DFT results

## W2MoSe2Te4 (space group P-6m2), neutral W interstitial, 36-atom cell
HISS results
remark: doubtful: the moment doesn't fit the electron count, so bands are partly filled on this k-mesh
calculated HOMO-LUMO gap: 0.000 eV
total spin magnetic moment of the cell: 1 Bohr magnetons
largest local magnetic moment (spin contribution): 0.829 Bohr magnetons

## CuAl2-type NiTa₂, Ru incorporated on the Ni sublattice, 1 in every 8 substituted
r2SCAN+rVV10 results
substitution energy E_sub: 0.24 eV